Simulation summary

A (100) slab of La<sub>2</sub>Pd<sub>4</sub>GaSi<sub>3</sub> in #115 (LaPd<sub>2</sub>GaSi-terminated, with LaPd<sub>2</sub>Si<sub>2</sub> beneath) was studied in DFT (r2SCAN), where its electron work function equals 4.0 eV.
A (001) slab of Ba<sub>2</sub>LaGeSe<sub>5</sub> in #36 (Ba-terminated, with Se beneath) was studied in r²SCAN+rVV10, where its electron work function equals 2.0 eV.
Within DFT (r2SCAN), a (0001) slab of Cu<sub>3</sub>Cr<sub>8</sub>SnS<sub>16</sub> in #160 (Sn-terminated, with 3 S beneath) is found to have an electron work function of 5.4 eV.
The (10-11) surface of Ni3Cu in P-6m2 (ending in Ni over Cu) was studied in DFT (r2SCAN), where its electron work function equals 4.7 eV.
Within DFT (r2SCAN), a (101) slab of Mn<sub>3</sub>Co in #139 (Mn-terminated, with Mn and Co beneath) is found to have an electron work function of 3.9 eV.
Within DFT (r2SCAN), a (10-10) slab of Ta<sub>6</sub>C<sub>3</sub>N in #146 (terminated by Ta<sub>2</sub>C (out of Ta<sub>6</sub>C<sub>3</sub>N), with Ta<sub>6</sub>C<sub>3</sub>N beneath) is found to have an electron work function of 3.7 eV.
A (001) slab of Ca<sub>2</sub>InGaN<sub>2</sub> in #99 (Ca-terminated, with N and In beneath) was studied in DFT (r2SCAN), where its electron work function equals 2.1 eV.
The (111) surface of antiperovskite Mn3NiN in Pm-3m (ending in half a plane of N over Mn3Ni) was studied in DFT (r2SCAN), where its electron work function equals 4.9 eV.
A (001) slab of YScNi<sub>2</sub>Al in #44 (terminated by a half layer of Sc, with Y beneath) was studied in DFT (r2SCAN), where its electron work function equals 3.0 eV.
A (110) slab of Sc<sub>3</sub>ZrO in #8 (terminated by a half layer of Sc, with ScZr beneath) was studied in DFT (r2SCAN), where its electron work function equals 3.3 eV.
Within DFT (r2SCAN), a (110) slab of L12 TaCo<sub>3</sub> in #221 (terminated by 2 Co, with TaCo beneath) is found to have an electron work function of 4.7 eV.
Within r²SCAN+rVV10, the (101) surface of La4GeSe3 in I4/mmm (ending in LaSe over LaSe and LaGe) is found to have an electron work function of 2.3 eV.
A (001) slab of ScZrTi<sub>2</sub>As<sub>2</sub> in #107 (Zr-terminated, with As beneath) was studied in DFT (r2SCAN), where its electron work function equals 2.9 eV.
Within DFT (r2SCAN), a (001) slab of Y<sub>4</sub>PdPt<sub>3</sub> in #6 (Pd-terminated, with Y beneath) is found to have an electron work function of 3.8 eV.
A (111) slab of WBe<sub>22</sub> in #227 (terminated by 10 Be, with 6 Be beneath) was studied in DFT (r2SCAN), where its electron work function equals 5.0 eV.
A (0001) slab of CaYPd<sub>4</sub>In<sub>2</sub> in #187 (Pd-terminated, with In beneath) was studied in DFT (r2SCAN), where its electron work function equals 4.3 eV.